Computed values

compound & method & remark & result \\
\hline
amorphous Si–Al–B–Ti–O (17.5 at.% Si, 8.9 at.% Al, 5 at.% B, 4.3 at.% Ti and 64.3 at.% O) & DFT-r2SCAN & a learned potential made the glass & static dielectric constant 5.880 \\
amorphous In–Al–Sn–O (19.1 at.% In, 10.3 at.% Al, 8.8 at.% Sn and 61.8 at.% O) & r2SCAN+rVV10 & a learned potential made the glass & harmonic heat capacity (500 K) 0.490 J/(g K); harmonic heat capacity (600 K) 0.508 J/(g K) \\